r²SCAN predicts that In at the coincidence interface of Mo(110) with Si-terminated 3C-SiC(111) (substituting for Mo 3.1 Å from the interface plane, one solute atom per 0.84 nm², matched at 6:5 surface cells, rotated by 19.5°, SiC strained by 2.3% and 0.2%) (remark: not checked against measurements; an idealized interface, with no sites tried inside the SiC) has a segregation energy from a substitutional site in bulk Mo (negative if bound) of -0.13 eV.

r²SCAN with semicore states predicts that an In atom (bonded to 5 O at 2.01 to 2.19 Å) in In-Ga-Zn oxide (amorphous, 4:1:1 metal atomic ratio) (undefected host, quenched structure no. 7) (remark: such values missed their lab check, which had only other elements; a learned potential made the glass) has a quadrupole coupling C_Q of ¹¹⁵In of 327 MHz.